Computed values

r²SCAN run on Sr₃SnRuO₇ (space group I4mm) finished: mean combined spin moment of each Ru atom and the polarization it induces = 2.04 μ_B
r²SCAN run on HoOsB₄ (space group Pbam) finished: optical dielectric constant (real part, 633 nm) = 9.4, imaginary part of the relative permittivity at 633 nm = 11